Rb3V2Br9 in P63/mmc, (10-11) surface, ending in Br over Rb; r2SCAN+U+rVV10; on-site magnetic moment μ of the outermost V atoms 1.80 μB
Bi₂GeS₄ in #62, (001) face, terminated by 2 S, with Ge beneath, from the bulk band edges; HSE06; conduction band minimum below the vacuum level 4.97 eV